Simulation summary

Within ωB97M-V//ωB97X-D3(BJ), the gas-phase ligand exchange SnH(CH3)3 + BH3 → SnH2(CH3)2 + BH2CH3 is found to have a Eckart tunneling factor at the highest transition state (100 °C) of 1.1, a Eckart tunneling factor at the highest transition state (200 °C) of 1, a Eckart tunneling factor at the highest transition state (300 °C) of 1 and a Eckart tunneling factor at the highest transition state (400 °C) of 1.

V_O in amorphous In-Ga-O (In:Ga = 1:1 at. ratio) (180-atom sample no. 2) was studied in HISS (remark: a learned potential made the glass; not checked against measurements; corrected for the glass's own relaxation), where its long-range migration barrier from the deepest site (charge +2) equals 1.70 eV.

Within HSE06 hybrid DFT, C on O's site with added F near the interface of amorphous SiO2 on amorphous InGaZnO4 (5.4 Å into the amorphous InGaZnO4 from interface 1) (remark: one site in one model; shallow levels aren't counted; includes a wider rearrangement of the stack) is found to have a stable charge across the gap of amorphous InGaZnO4 of 5 e.

Within rev-vdW-DF2, the reaction H2* + Br* -> HBr* + H* on molybdenum/silicon-terminated tetragonal MoSi2(110) (remark: not checked against measurements) is found to have a reaction energy (each species adsorbed separately) of 1.39 eV.

Pca2₁ ZrO2 with Ge on 6.25% and Ti on 6.25% of the cation sites (stress-free, one quasi-random Zr28Ge2Ti2O64 cell, single domain, axis 1 the long one and 3 along the polarization as counted from fluorite) was studied in r2SCAN meta-GGA (remark: not checked against measurements; the polar phase is strongly distorted; uncertain, as one strain is very soft), where its piezoelectric constant d33 equals -4.9 pm/V, its piezoelectric constant d31 equals -9.9 pm/V, its piezoelectric constant d32 equals 0.1 pm/V, its piezoelectric constant d15 equals -14.4 pm/V and its piezoelectric constant d24 equals 18.0 pm/V.

Within HISS, the vacancy-vacancy pair (V_O–V_O) in corundum (Al2O3) (net spin 0 μB at charge 0 and 1 μB at charge -1) is found to have a mass-weighted displacement ΔQ between the charge states (0/-1) of 2.61 amu^½ Å and a largest displacement of an atom between the charge states (0/-1) of 0.31 Å.

zinc blende GaN with Li on 8.33% of the cation sites and Hf on 16.7% of the cation sites (stress-free, one quasi-random Ga36Hf8Li4N48 cell) was studied in GGA-PBEsol (remark: not checked against measurements), where its lattice constant a equals 4.577 Å.

Within r2SCAN+rVV10, a wurtzite-type AlN(0001) layer contacted on both sides by grounded RuAl(110) electrodes (8 cation planes thick, CsCl-type RuAl strained to fit the film, abrupt single-domain model, polarized from bottom to top, with one N vacancy in the outermost layer at the top interface, one per 83 Å², neutral cell, planes counted from the interface that the polarization points away from) (remark: not checked against measurements; the electrode is strained by up to 6.2%; an electrode reconstructed) is found to have an out-of-plane polar cation-anion offset in cation plane 1 of 0.57 Å, an out-of-plane polar cation-anion offset in cation plane 2 of 0.58 Å, an out-of-plane polar cation-anion offset in cation plane 3 of 0.58 Å, an out-of-plane polar cation-anion offset in cation plane 4 of 0.58 Å, an out-of-plane polar cation-anion offset in cation plane 5 of 0.58 Å and an out-of-plane polar cation-anion offset in cation plane 6 of 0.58 Å.

Within r2SCAN with HSE06 band edges, a Ce-on-Sc substitution (Ce_Sc) in bixbyite Sc2O3 (on the 8a site with 6 O neighbours at a mean 2.12 Å) (remark: not checked against measurements) is found to have a highest stable charge of 1 e and a lowest stable charge of 0.00 e.

The band of the Si-O stretch of O bonded to two Ga and Si (one mode per cell) at the reacting site after the step SiMe3(NMe2) → SiMe3* + NMe2* on pristine (010) face of beta-Ga2O3 (1.4 nm² cell) was studied in GGA-PBEsol (remark: not checked against measurements; the product may have lower forms; rough, from few k-points), where its infrared intensity (per cell, summed over both in-plane directions) equals 71 km/mol.

the aqueous oxidation of the Si-B bond of Si(OH)3-BH3⁻ (a cluster model of boron-doped silicon) by HO2⁻ (3 further explicit waters, etchant at 1 mol/L, an alternative to the lowest path found, multistep oxidation) was studied in ωB97M-V/C-PCM//B3LYP-D4 (remark: this method missed its lab check; continuum solvation is poor at so high a charge), where its Gibbs energy barrier at 25 °C (largest rise from the reactants or any minimum reached first) equals 94.4 kJ/mol.

Within r2SCAN meta-GGA, AlN (P63mc) at a doping level of 3.0×10²¹ cm⁻³ (6.25% substitution of N by Se) (periodic array of neutral dopants, at the undoped r2SCAN lattice, no spin-orbit coupling) (remark: not checked against measurements; the structure may be peculiar to so small a cell) is found to have a theoretical mean energy of the minority-spin impurity band in the gap (above the valence band edge) of 0.19 eV, a theoretical bottom of the minority-spin impurity band in the gap (above the valence band edge) of -0.26 eV, a theoretical top of the minority-spin impurity band in the gap (above the valence band edge) of 0.55 eV, a filling of the minority-spin impurity band in the gap of 100 %, a share on Se of the minority-spin impurity band in the gap of 35 % and a share on Se's neighbors of the minority-spin impurity band in the gap of 11 %.

Within HSE06-D3(BJ)//r2SCAN+rVV10, the reaction N-H* + As(NMe2)3 → N-As(NMe2)2* + HNMe2 (first ligand exchange) on NH2/NH-terminated β-Si3N4(0001) (6.0 and 6.0 nm⁻², respectively) (1.50 nm² cell) (remark: r2SCAN+rVV10 missed its lab check on barriers; includes a rearrangement after desorption) is found to have an overall barrier (largest rise from any state to a later one, desorption included) of 1.39 eV.

B on Al's site next to interstitial N in wurtzite AlN in P63mc (charge +3, Cs symmetry, atom: the defect's B, with 3 N as neighbours) was studied in r2SCAN meta-GGA (remark: the structure may be metastable in r2SCAN), where its single-atom (Einstein) wavenumber (stiffest axis, with all other atoms held) equals 1002 cm-1, its single-atom (Einstein) wavenumber (middle axis, with all other atoms held) equals 974 cm-1 and its single-atom (Einstein) wavenumber (softest axis, with all other atoms held) equals 633 cm-1.

An In atom (bonded to 4 O at 2.02 to 2.08 Å) in a-InGaO (In:Ga = 1:5) (defect-free, quenched sample 8) was studied in r2SCAN meta-GGA (remark: such values missed their lab check, which had only other elements; a learned potential made the glass), where its quadrupole coupling C_Q of ¹¹⁵In equals 230 MHz and its field-gradient asymmetry η equals 0.86.

the gas-phase dissociative electron attachment e⁻ + Pt(MeCp)Me2(NH2) → Pt(MeCp)Me(NH2)⁻ + CH3 was studied in B2GP-PLYP-D3(BJ)//ωB97X-D3(BJ) (remark: not checked against measurements), where its thermochemical threshold energy at 0 K equals 0.51 eV.

the Cu(111)/wz-ZnO(0001)/Cu(111) heterostructure under short-circuit conditions (8 cation planes thick, fcc Cu strained to fit the film, abrupt single-domain model) was studied in PBEsol with a finer k-mesh on r2SCAN+rVV10 geometries (remark: the same calculation in HSE06 missed its lab check; sensitive to the k-mesh; a band edge is near the Fermi level in r2SCAN+rVV10, so carriers may spill into the film), where its electron barrier (interface that the polarization points away from) equals -0.40 eV, its electron barrier (interface that the polarization points toward) equals -0.14 eV, its hole barrier (interface that the polarization points away from) equals 1.11 eV and its hole barrier (interface that the polarization points toward) equals 0.84 eV.

Within r2SCAN meta-GGA, substitutional Ga on the Ni site in amorphous Ni60Nb40 (mean over sites) (remark: not checked against measurements; a learned potential made the glass; only 2 sites gave a value) is found to have a substitution energy (against bulk Ga and bulk Ni) of -0.19 eV.

Within r2SCAN ΔSCF on r2SCAN+rVV10 geometries, a surface O atom (bonded to Cu, and to C and Ga of the adsorbate; 0.8 Å above the adsorbate-free surface's top heavy atom) beside reacted GaEt3 (split into C4H10Ga (on O) and C2H5CuO (with CuO from the slab, with no bond to the surface)) on clean Cu2O(111) slab (coverage 0.81 per nm²) (remark: its lab check passed, but had no case like this; another termination may be more stable; the surface is metastable, as it has a lower form; includes a rearrangement of the slab; other products may be lower) is found to have a core-level O 1s binding energy (from the vacuum level of the adsorbate-free surface, calibrated to one measured line) of 536.10 eV, a core-level O 1s binding-energy shift (relative to the substrate's own line) of 0.37 eV, an initial-state part of the O 1s shift (relative to the substrate's own line) of -0.69 eV and a final-state (screening) part of the O 1s shift (relative to the substrate's own line) of 1.06 eV.

Within r2SCAN+rVV10//rev-vdW-DF2, the reaction Zr(CH3)2Cp2* → Zr(CH3)Cp2* + CH3* on Si-terminated ZrSi2(021) (axes c < a < b) (remark: the same calculation in rev-vdW-DF2 missed its lab check; the saddle is mainly another motion than the bond's breaking) is found to have an activation barrier from the adsorbed reactant of 0.54 eV and an energy of the transition state relative to the gas-phase reactant of -0.87 eV.

the reactant complex of the gas-phase abstraction SiH(N(CH3)2)3 + Br → SiH(N(CH2)(CH3))(N(CH3)2)2 + HBr (doublet) was studied in PW6B95-D3(BJ)//ωB97X-D3(BJ) (remark: not checked against measurements), where its enthalpy at 298 K relative to the separated reactants equals -64.4 kJ/mol.

Within HSE06 hybrid DFT, interstitial H near the interface of Al2O3 on In0.5Ga0.5As(110) (0.3 Å into the amorphous Al2O3 from interface 2, the lower (110) face of In0.5Ga0.5As against Al2O3, bonded to 1 As at charge +1, bonded to 1 Al + 1 Ga at charge -1) (remark: one site in one model; shallow levels aren't counted) is found to have a stable charge across the gap of In0.5Ga0.5As of 1 e.

Ni in Fm-3m (in tension along [111], other stresses relaxed) was studied in GGA-PBEsol (remark: past the first instability in PBEsol), where its stiffness of the softest long-wavelength acoustic wave (at 15% tensile strain) equals -3.4 GPa, its stiffness of the softest long-wavelength acoustic wave (at 17.5% tensile strain) equals -10.7 GPa and its stiffness of the softest long-wavelength acoustic wave (at 20% tensile strain) equals -16.4 GPa.

Within RPBE ΔSCF on r2SCAN+rVV10 geometries, a C atom (bonded to O and Cr, and to 3 Ru of the surface; one of 3 alike) of intact adsorbed Cr(CO)6 on adsorbate-free Ru(0001) (coverage 0.99 per nm²) (remark: its lab check passed, but had no case like this; at best metastable, as a reacted form is lower) is found to have a core-level C 1s binding energy (from the Fermi level, calibrated to one measured line) of 285.24 eV.

Within r2SCAN+rVV10 on rescaled r2SCAN geometries, an interstitial N atom (N_i) in C1 Nb1 in Fm-3m (another low site, N takes a site of C and pushes that atom out, N next to 6 Nb and 1 C, host C displaced off the lattice sites, 0.21 Å from the nearest ideal C site) (remark: not checked against measurements) is found to have a relative energy (above r2SCAN's most stable site, which has N next to 1 C; without zero-point energy) of 0.06 eV.

An O atom (of a hydroxyl; neighbours Ga at 1.91 Å (which has 4 O), Ga at 1.94 Å (5 O); H at 0.970 Å; 0.97 Å from the defect) at interstitial H (charge +1; as a hydroxyl; nearest metals Ga at 2.4 Å, Ga at 2.5 Å, Ga at 2.9 Å, Ga at 3.0 Å and Ga at 3.0 Å) in a-GaZnO (Ga:Zn = 5:1) was studied in r2SCAN meta-GGA (remark: such values missed their lab check; a learned potential made the glass), where its quadrupole coupling C_Q of ¹⁷O equals 8.10 MHz and its field-gradient asymmetry η equals 0.65.

a substrate-free Hf0.5Zr0.5O2 film 6 cation layers thick, cut parallel to the (100) plane of the monoclinic P21/c crystal (Hf and Zr in alternate planes, with 1 × (O replaced by 2 F) on each face per 27 Å² cell) was studied in r2SCAN+rVV10 (remark: not checked against measurements), where its magnitude of the difference between its faces' vacuum levels equals 0.01 eV.

Within r2SCAN meta-GGA, the 36 Ga atoms in amorphous InGaZnO_x (In/Ga/Zn molar ratio 2/3/1) (defect-free, quenched sample 7) (remark: such values missed their lab check; a learned potential made the glass) is found to have a mean size of the quadrupole coupling C_Q of ⁷¹Ga (over all) of 17.7 MHz, a mean size of the quadrupole coupling C_Q of ⁷¹Ga (over the 28 bonded to 4 O) of 16.7 MHz and a mean size of the quadrupole coupling C_Q of ⁷¹Ga (over the 8 bonded to 5 O) of 21.2 MHz.

Within PBEsol on HSE06 geometries, the N-F pair (N_O–F_O) in tetragonal rutile SnO2 (charge +1, spin 1/2, about C2v symmetry, nucleus: O with 3 Sn at 2.01 to 2.06 Å, 3.27 Å from the atom with the most spin, mean of 2 alike) is found to have an isotropic ¹⁷O hyperfine coupling a of 1.27 MHz, an axial ¹⁷O hyperfine coupling b (A∥ = a + 2b) of 0.17 MHz, a quadrupole coupling eQVzz/h of ¹⁷O of 6.27 MHz and a net spin on the atom (in its Voronoi cell) of -0.003 electrons.

The N-Li pair (N_Se–Li_Zn) in zinc-blende ZnSe (in its lowest form at each charge) was studied in r2SCAN meta-GGA (remark: not checked against measurements), where its relaxation volume (charge -1, Fermi level at the valence band top) equals -23.6 Å³, its relaxation volume (charge -1, Fermi level at the conduction band bottom) equals -34.1 Å³, its slope of the formation energy with tensile biaxial strain in the (001) plane (charge -1, Fermi level at the valence band top) equals 79 meV/%, its slope of the formation energy with tensile strain under uniaxial stress along [110] (charge -1, Fermi level at the valence band top, minimum over orientations) equals 37 meV/% and its slope of the formation energy with tensile strain under uniaxial stress along [110] (charge -1, Fermi level at the valence band top, maximum over orientations) equals 43 meV/%.

the reaction CH3CC* → CH2CC* + H* on Al-terminated NiAl(100) was studied in harmonic transition-state theory on r2SCAN+rVV10//rev-vdW-DF2 (remark: the same calculation in rev-vdW-DF2 missed its lab check on barriers), where its log10 of the forward rate constant in s⁻¹ (200 °C) equals 1.3, its log10 of the forward rate constant in s⁻¹ (300 °C) equals 3.3, its log10 of the forward rate constant in s⁻¹ (400 °C) equals 4.7 and its log10 of the backward rate constant in s⁻¹ (300 °C, per site at unit coverages) equals -0.5.

Within PBEsol on HSE06 geometries, Co on Ti's site in tetragonal SrTiO3 in I4/mcm (charge -1, spin 2, about C1 symmetry, nucleus: Ti with 6 O at 1.88 to 2.05 Å, 3.89 Å from the atom with the most spin) (remark: not checked against measurements; the ground state is unsure; some of the distortion may be the host's own) is found to have a quadrupole coupling eQVzz/h of ⁴⁷Ti of 4.93 MHz.